DFT results

ωB97M-V//r2SCAN+rVV10 predicts that the reaction PH3 → PH2* + H* (opening one of the surface's Si-O bonds) on dried amorphous SiO2 surface exposing strained Si sites (free OH density 1.4 nm⁻²) (lateral cell area: 1.45 nm²) (remark: not checked against measurements; one patch of a glass that a learned potential made; the slab has a lower form) has a ΔE, separated reactants → adsorbed products, annealed surface of -0.77 eV.